According to r²SCAN, LaPtGe [P-6m2] has an unscreened free-carrier plasma energy ħω_p of 3.63 eV, a minimum unscreened plasma energy over polarizations of 1.39 eV, a lowest volume plasmon energy E_p of 12.84 eV, a negative of the ratio of the real to the imaginary part of the permittivity at 633 nm of 0.41, a solar absorptance of an opaque sample of 46 % and a VLT (10 nm film) of 49 %.
At the r²SCAN level, TaRu2Pd intermetallic [P4/mmm] shows an unscreened free-carrier plasma energy ħω_p of 6.10 eV, a minimum unscreened plasma energy over polarizations of 5.62 eV, a lowest volume plasmon energy E_p of 10.02 eV, a solar absorptance of an opaque sample of 36 %, a VLT (10 nm film) of 9 % and a width of the photon-energy range with hyperbolic dispersion of 0.00 eV.
At the r²SCAN level, Ta4ZnGeC2 [P-6m2] shows an unscreened free-carrier plasma energy ħω_p of 3.18 eV, a minimum unscreened plasma energy over polarizations of 2.95 eV, a lowest volume plasmon energy E_p of 21.45 eV, a solar absorptance of an opaque sample of 43 %, a VLT (10 nm film) of 25 % and a width of the photon-energy range with hyperbolic dispersion of 0.00 eV.
According to r²SCAN, Y3PdCu3 [Imm2] has an unscreened free-carrier plasma energy ħω_p of 3.84 eV, a minimum unscreened plasma energy over polarizations of 3.57 eV, a lowest volume plasmon energy E_p of 6.09 eV, a negative of the ratio of the real to the imaginary part of the permittivity at 633 nm of 1.0, a solar absorptance of an opaque sample of 36 % and a VLT (10 nm film) of 43 %.
At the r²SCAN level, Sc2RhIrIn4 intermetallic [Amm2] shows an unscreened free-carrier plasma energy ħω_p of 4.12 eV, a minimum unscreened plasma energy over polarizations of 4.01 eV, a lowest volume plasmon energy E_p of 12.97 eV, a solar absorptance of an opaque sample of 45 %, a VLT (10 nm film) of 20 % and a width of the photon-energy range with hyperbolic dispersion of 0.00 eV.
At the r²SCAN level, LaMgPtAu intermetallic [R3m] shows an unscreened free-carrier plasma energy ħω_p of 4.62 eV, a minimum unscreened plasma energy over polarizations of 3.51 eV, a lowest volume plasmon energy E_p of 11.05 eV, a negative of the ratio of the real to the imaginary part of the permittivity at 633 nm of 0.27, a solar absorptance of an opaque sample of 40 % and a VLT (10 nm film) of 39 %.
At the r²SCAN level, BaRhAg2In4 intermetallic [R-3m] shows an unscreened free-carrier plasma energy ħω_p of 4.69 eV, a minimum unscreened plasma energy over polarizations of 1.58 eV, a lowest volume plasmon energy E_p of 10.56 eV, a negative of the ratio of the real to the imaginary part of the permittivity at 633 nm of 0.25, a solar absorptance of an opaque sample of 41 % and a VLT (10 nm film) of 36 %.
At the r²SCAN level, Rh8Sn intermetallic [I4/mmm] shows an unscreened free-carrier plasma energy ħω_p of 4.53 eV, a minimum unscreened plasma energy over polarizations of 4.37 eV, a lowest volume plasmon energy E_p of 21.83 eV, a negative of the ratio of the real to the imaginary part of the permittivity at 633 nm of 0.72, a solar absorptance of an opaque sample of 23 % and a VLT (10 nm film) of 14 %.
According to r²SCAN, Co7Zn intermetallic [Fm-3m] has an unscreened free-carrier plasma energy ħω_p of 5.11 eV, a lowest volume plasmon energy E_p of 11.84 eV, a negative of the ratio of the real to the imaginary part of the permittivity at 633 nm of 0.66, a solar absorptance of an opaque sample of 29 %, a VLT (10 nm film) of 25 % and a mean ε2 over 800–2500 nm (interband only, no Drude term) of 57.
At the r²SCAN level, Sr2PdGa7 intermetallic [P-4m2] shows an unscreened free-carrier plasma energy ħω_p of 4.94 eV, a minimum unscreened plasma energy over polarizations of 3.41 eV, a lowest volume plasmon energy E_p of 12.89 eV, a solar absorptance of an opaque sample of 38 %, a VLT (10 nm film) of 18 % and a width of the photon-energy range with hyperbolic dispersion of 0.00 eV.
According to r²SCAN, Sc8C5 [C2/m] has an unscreened free-carrier plasma energy ħω_p of 1.42 eV, a minimum unscreened plasma energy over polarizations of 1.09 eV, a lowest volume plasmon energy E_p of 14.30 eV, a solar absorptance of an opaque sample of 61 %, a VLT (10 nm film) of 39 % and a width of the photon-energy range with hyperbolic dispersion of 0.00 eV.
According to r²SCAN, CaY2Pd9 intermetallic [P4/mmm] has an unscreened free-carrier plasma energy ħω_p of 4.19 eV, a lowest volume plasmon energy E_p of 9.30 eV, a solar absorptance of an opaque sample of 50 %, a VLT (10 nm film) of 23 %, a width of the photon-energy range with hyperbolic dispersion of 0.00 eV and a mean ε2 over 800–2500 nm (interband only, no Drude term) of 11.